DFT results

At the r2SCAN-D4/SMD//B3LYP-D4 level, H₃PO₄-assisted hydrolysis of the Si–N bond in the silicon nitride cluster model Si(NHSiH₃)₂(NH₂)-NHSiH₃ in aqueous solution (3 further explicit waters, etchant at 1 mol/L, associative path) (remark: this method missed its lab check; the change with temperature is unreliable; probably overstates the barrier, as another protonated group would leave first; another path, with a much lower barrier, may be taken instead; ωB97M-V's Si-N barriers are far below those from measured etch rates) shows a log10 of the Eyring rate per bond in s⁻¹ (80 °C, 1 mol/L of etchant) of 5.0 and a log10 of the Eyring rate per bond in s⁻¹ (160 °C, 1 mol/L of etchant) of 5.6.
At the ωB97M-V/C-PCM//B3LYP-D4 level, the aqueous cleavage of the Si-B bond of SiH2(OH)-BH3⁻ (a cluster model of boron-doped silicon) by OH⁻ (3 further explicit waters, etchant at 1 mol/L, direct path with no adduct) (remark: this method missed its lab check; the change with temperature is unreliable; continuum solvation is poor at so high a charge) shows a log10 of the Eyring rate per bond in s⁻¹ (80 °C, 1 mol/L of etchant) of -13.1.
At the r2SCAN-D4/SMD//B3LYP-D4 level, NH₃-assisted hydrolysis of the Si–N bond in the silicon nitride cluster model Si(NHSiH₃)₂F-NHSiH₃ in aqueous solution (3 further explicit waters, etchant at 1 mol/L, associative path) (remark: this method missed its lab check; the change with temperature is unreliable; a lower path may exist; ωB97M-V's Si-N barriers are far below those from measured etch rates) shows a log10 of the Eyring rate per bond in s⁻¹ (80 °C, 1 mol/L of etchant) of 4.7.
At the r2SCAN-D4/SMD//B3LYP-D4 level, the aqueous cleavage of the Si-Ge bond of SiH2(GeH3)-GeH3 (a cluster model of SiGe) by NH3 (3 further explicit waters, etchant at 1 mol/L, direct path with no adduct) (remark: this method missed its lab check; the change with temperature is unreliable; ωB97M-V's barriers for Ge and SiGe are far above those from measured etch rates) shows a log10 of the Eyring rate per bond in s⁻¹ (80 °C, 1 mol/L of etchant) of -6.7.